First-principles data

CaAgSb2 (space group P4/nmm) was studied in r2SCAN+rVV10, where its reflectance (λ = 450 nm) equals 24 %, its reflectance (λ = 550 nm) equals 47 %, its reflectance (λ = 633 nm) equals 70 % and its reflectance (λ = 650 nm) equals 72 %.